* GaHg2CuTe2S2 in C2: TM (remark: doubtful: it includes the strain energy of another functional's geometry) CuHg2GaS4–CuHg2GaTe4 mixing energy (I-42m endmembers as reference) 13.24 meV/atom